one silver atom incorporated on the silicon sublattice of TiSi at 5.0 Å below the Si/Ti-terminated (210) face, lattice parameters b < c < a by rev-vdW-DF2 => height of the silver atom over the uppermost atoms of the pristine surface -4.92 Å, displacement Δr of Ag from its nominal lattice site 0.07 Å, closest silver–silicon contact distance 2.43 Å, closest silver–titanium contact distance 2.64 Å, Bader charge of the silver atom -1.22 e, maximal displacement magnitude among host atoms 0.16 Å
diamond-cubic Ge, complex formed by a substitutional phosphorus dopant and a substitutional antimony dopant, net spin moment: 0 μB for charge +2, 1 μB for charge +1 by HISS (remark: one charge is never the lowest (negative U); the pair isn't bound at some charges; such values missed their lab check) => optical ionization energy (vertical) for electron detrapping from charge +1 0.76 eV, vertical emission energy for recombination of a valence band hole with the defect in charge state +1 0.31 eV
luzonite-type Ga0.75Al0.25As, arsenic-site hydrogen, atomically ordered alloy, each species in equilibrium with its pure elemental phase by rev-vdW-DF2 with HSE06 band edges (remark: not checked against measurements) => energy of defect formation with the Fermi level at the gap centre 2.78 eV, equilibrium charge state for a mid-gap Fermi level 0.00 e
surface reaction SiH2I2_ad → SiHI2_ad + H_ad on Si-terminated CoSi2(111) in the presence of 6.3 coadsorbed I per nm², lateral cell area: 1.12 nm² by RPBE//rev-vdW-DF2 (remark: the layer has a lower arrangement that the search missed; the clean surface's value is doubtful) => transition-state destabilization relative to the clean surface, both energies referenced to the gas (positive = less stable) 1.34 eV
the reaction HfCpCl3* → HfCpCl2* + Cl* on Hf/N-terminated HfN(100) by harmonic transition-state theory on RPBE//rev-vdW-DF2 => log₁₀ of the forward rate constant kf (s⁻¹) at 200 °C 9.5, log₁₀ of the forward rate constant kf (s⁻¹) at 300 °C 10.0, log₁₀ of the forward rate constant kf (s⁻¹) at 400 °C 10.4, log10 of the site-normalized backward rate constant in s⁻¹ at unit coverages, 300 °C 5.3, log10 of the reactive sticking coefficient at 300 °C 0.0
reaction Mo((CH3)3CN)2(N(CH3)2)2(g) → Mo(s) + 4/3 (CH3)3CNH2(g) + 2/3 CH3C(CH2)CH3(g) + 2 CH3NCH2(g) + 1/3 N2(g) by rev-vdW-DF2 (remark: this method missed its lab check, putting depositions too far uphill) => ΔE_elec of reaction 1.92 eV, reaction free energy at 200 °C with each gas at 1 bar -0.78 eV, reaction free energy at 300 °C with each gas at 1 bar -1.29 eV, reaction free energy at 400 °C with each gas at 1 bar -1.81 eV
cubic In2O3, complex formed by indium-site magnesium and oxygen-site nitrogen, lowest-energy configuration for each charge state by DD-r²SCAN (remark: the pair may not be bound; its two charges lie on unlike sites or axes; not checked against measurements) => E(1+/1-) - E_VBM 2.73 eV, shift per unit pressure of the (+1/-1) defect level measured from the valence band edge, ET − EV -1 meV/GPa, pressure coefficient of the depth of the (+1/-1) charge transition level below the conduction band edge 36 meV/GPa
hydroxylated α-cristobalite SiO2(101) (single silanols, 4.9 OH/nm²), band of the Ru-O stretch of OH bonded to Ru (one mode per cell) at the reacting site after the step O-Ru(C5H5)* + H2O → O-Ru(OH)* + CpH (earlier: RuCp2 binds at O-H and loses Cp as CpH), A_cell = 1.6 nm² by r²SCAN+rVV10 (remark: the product may have lower forms) => bond length averaged over the stretching bonds 1.929 Å, k∥ (Cartesian, interatomic, along the bond) 17.5 eV/Å²
ordered Hf0.5Zr0.5O2 in Pc, hafnium-site iron, polar orthorhombic phase, Hf and Zr in alternate (001) planes, charge +1, spin 5/2, about C1 symmetry, nucleus: O with 1 Fe at 2.16 Å, 1 Hf at 2.29 Å and 1 Zr at 2.33 Å, 2.16 Å from the atom with the most spin by HSE06 hybrid DFT (remark: a lower, rearranged state exists) => ¹⁷O isotropic hyperfine coupling constant -19.1 MHz, anisotropic ¹⁷O hyperfine coupling constant b (A∥ = a + 2b) -23.9 MHz, quadrupolar coupling constant χ of oxygen-17 -13.8 MHz, EFG asymmetry parameter η 0.17, site spin magnetisation (Voronoi-cell integration) 0.934 electrons, s contribution to the site's PAW-sphere spin magnetisation 0.018 electrons
HfO2/Si(001), Si atom (bonded to 1 O at 1.64 Å and 3 Si at 2.33 to 2.42 Å; bonded to the added O; 0.7 Å into the Si from the interface) at a Si dangling bond (backed by three Si) with added OH (charge 0; 0.5 Å into the amorphous HfO2 from the interface) in a stack by PBEsol ΔSCF on HSE06 geometries (remark: atoms' shifts narrowly missed their lab check; one small model of the interface; the frozen core made Si's shifts 12% too large in test molecules) => ΔBE (Si 2p, same atom, with defect minus without) 0.54 eV, ΔEB^initial(Si 2p) vs. the same atom without the defect 0.41 eV, contribution of final-state screening to the silicon 2p XPS shift compared with the same atom without the defect 0.13 eV
layered hexagonal (held flat) AlN with In on 4.17% of the cation sites and La on 4.17% of the cation sites, stress-free, one quasi-random Al44In2La2N48 cell by DFT-LDA (remark: not checked against measurements) => relative energy with respect to the wurtzite phase 235.1 meV per formula unit
O_i near the m-HfO2(001)/a-SiO2 interface, 5.2 Å into the amorphous SiO2 from interface 2, bonded to 1 O + 2 Si at charge +1, bonded to 2 Si at charge -2, Fermi level at the VBM of monoclinic HfO2, against O2 molecules by r2SCAN meta-GGA (remark: one site in one model; not checked against measurements) => formation energy, charge state +1 2.27 eV, formation energy, charge state 0 1.32 eV, formation energy, charge state -1 3.36 eV
interstitial S in the Nb(110) subsurface, S areal density 1.6 nm⁻², energetically preferred site in the top 2.15 Å of the solid by rev-vdW-DF2 (remark: a host atom moved far off its site) => vibrational wavenumber of S in the frozen host (lowest of its three modes) 281 1/cm, middle of the three vibrational frequencies of S (host atoms fixed) 290 1/cm, frozen-host frequency of the hardest of the three vibrational modes of the sulfur atom 428 1/cm
β-Si3N4(0001) with 6.0 NH2 and 6.0 NH per nm², C atom (in a molecule with no bond to the surface; bonded to 3 H and C; one of 8 alike) of intact adsorbed Hf(NEt2)4, coverage 0.67 per nm² by r²SCAN ΔSCF on r²SCAN+rVV10 geometries (remark: not checked against measurements) => core-level C 1s binding-energy shift (relative to C bonded to 3 H and C in gaseous Hf(NEt2)4) -0.82 eV, initial-state part of the C 1s shift (relative to C bonded to 3 H and C in gaseous Hf(NEt2)4) -0.04 eV, final-state (screening) part of the C 1s shift (relative to C bonded to 3 H and C in gaseous Hf(NEt2)4) -0.78 eV
alpha-Al2O3 in R-3c, complex formed by oxygen-site fluorine and oxygen-site fluorine, charge -1, spin 1/2, about C1 symmetry, nucleus: O with 4 Al at 1.84 to 2.07 Å, 2.98 Å from the atom with the most spin by DD-PBE0 on HSE06 geometries (remark: this charge is never the stable one) => ¹⁷O isotropic hyperfine coupling constant -71.4 MHz, anisotropic ¹⁷O hyperfine coupling constant b (A∥ = a + 2b) -8.74 MHz, quadrupolar coupling constant χ of oxygen-17 3.16 MHz, site spin magnetisation (Voronoi-cell integration) 0.070 electrons
ordered AlSb0.5As0.5 in P-4m2, arsenic-site iodine, alloy with ordered site occupancies by r²SCAN+rVV10 with HSE06 band edges + a hydrogenic model with r²SCAN's band mass (remark: spin-orbit coupling matters here, and is left out) => E(2+/1+) - E_VBM 1.24 eV, E_CBM - E(2+/1+) 0.10 eV, E(1+/0) - E_VBM 1.31 eV, E_CBM - E(1+/0) 0.02 eV
amorphous mixed oxide of indium, gallium and zinc in the atomic proportions 3:2:1, Zn atom (bonded to 4 O; 3.90 Å from the defect) at an O vacancy holding one H (charge -1; as H on metal; the missing O was bonded to 1 In, 1 Ga and 1 Zn; nearest metals Zn at 1.9 Å, Ga at 1.9 Å, In at 2.2 Å, Ga at 3.2 Å and In at 3.7 Å) by r2SCAN meta-GGA (remark: such values missed their lab check; a learned potential made the glass; metals trap two of the electrons, and in HSE06 such forms are almost never as stable as charge +1) => ⁶⁷Zn NQCC (C_Q) 19.9 MHz, EFG asymmetry parameter η 0.44
the reaction Ti(CH3CH(CH3)O)4* + H* → Ti(CH3CH(CH3)O)3* + CH3CH(CH3)OH* on Si-terminated C54-TiSi2(111) by harmonic transition-state theory on r²SCAN+rVV10//rev-vdW-DF2 (remark: the same calculation in rev-vdW-DF2 missed its lab check on barriers; the saddle is only one stage's, and another may be higher; DFT didn't follow the whole path) => log10 of the site-normalized forward rate constant in s⁻¹ at unit coverages, 200 °C -6.7, log10 of the site-normalized forward rate constant in s⁻¹ at unit coverages, 300 °C -3.2, log10 of the site-normalized forward rate constant in s⁻¹ at unit coverages, 400 °C -0.7
pristine iridium (111) substrate, C atom (in C4H10NSi; bonded to 2 H, N and C; one of 2 alike) of reacted SiH3(NEt2) (split into C4H10NSi (on Ir) and 3 × H (on Ir)), θ = 0.98 nm⁻² by PBEsol ΔSCF on r²SCAN+rVV10 geometries (remark: not checked against measurements; other products may be lower; the hole is probably overscreened in this small cell; a charge-transfer final state, so the main line may lie higher) => core-level C 1s binding-energy shift (relative to C bonded to 2 H, N and C in gaseous SiH3(NEt2), after adding the adsorbate-free surface's work function) -0.14 eV
non-crystalline In-Zn oxide of metal composition In:Zn = 1:3, O atom (bonded to 2 In and 2 Zn; 3.73 Å from the defect) at an O vacancy holding one H (charge -1; as H on metal; the missing O was bonded to 3 In and 1 Zn; nearest metals Zn at 1.8 Å, In at 1.9 Å, Zn at 2.0 Å, In at 2.8 Å and In at 3.7 Å) by r2SCAN meta-GGA (remark: not checked against measurements; a learned potential made the glass; it may ionize in a larger cell; metals trap two of the electrons, and in HSE06 such forms are almost never as stable as charge +1; includes a lasting rearrangement of the glass; without the cell's charged background, about 0.2 eV higher per unit of positive charge; with the core hole its sign may differ) => initial-state contribution to the O 1s binding energy shift from the average over O atoms in the defect-free film -0.15 eV, initial-state O 1s core-level binding energy shift relative to the same atom in the defect-free structure -0.19 eV
gas-phase dissociation SbMe2(OSiMe3) → SbMe2 + OSiMe3 by r²SCAN-D4//ωB97X-D3(BJ) (remark: not checked against measurements) => bond cleavage energy at 0 K 3.52 eV
third transition state in the aqueous cleavage of the Si-O bond of Si(CH2OH)(OH)2-OSiH3 (a cluster model of a low-k film or a silane's monolayer) by HF with H3O⁺, 3 further explicit waters, etchant at 1 mol/L, its parts already together, associative path; at this point: Si-O breaks by ωB97M-V/SMD//B3LYP-D4 => Si–O(leaving group) Wiberg bond index 0.15, IAO charge on the central Si atom 1.85 e, IAO charge on the leaving O -0.89 e
aqueous cleavage of the Si-Sb bond of Si(OH)3-SbH2 (a cluster model of antimony-doped silicon) by water, associative route in pure H₂O, 3 explicit waters in addition to the reactants by ωB97M-V/SMD//B3LYP-D4 (remark: this method missed its lab check) => Gibbs free energy change from the separated reactants to the product complex at 25 °C -69.8 kJ/mol
amorphous mixed oxide of indium, gallium and zinc in the atomic proportions 1:3:6, O atom (neighbours Ga at 1.89 Å (which has 4 O), Zn at 2.00 Å (4 O), In at 2.15 Å (5 O), Zn at 2.16 Å (3 O); 2.4 Å from the defect) at an O vacancy (charge 0; the missing O was bonded to 1 Ga and 3 Zn; nearest metals Zn at 1.5 Å, Ga at 2.2 Å, Zn at 2.4 Å, Zn at 2.6 Å and Ga at 3.1 Å) by r²SCAN ΔSCF (remark: not checked against measurements; a learned potential made the glass; it may ionize in a larger cell) => XPS chemical shift ΔEb of the O 1s level relative to its mean in the defect-free film 0.11 eV